DFT results

compound  space group  method  result
Mn2HF3  P42/m  r²SCAN  G-modulus 29 GPa; E 79 GPa
cubic AlBBe(111) surface  F$\bar{4}$3m, cubic  r²SCAN  surface formation energy 1.62 J/m^2
CoBeB  P-62m  r²SCAN  formation enthalpy -0.22 eV per atom
La7Mo7O30  R-3  r2SCAN+U  D$_{calc}$ 6.09 g/cm3; energy relative to the most stable decomposition products 1 meV/atom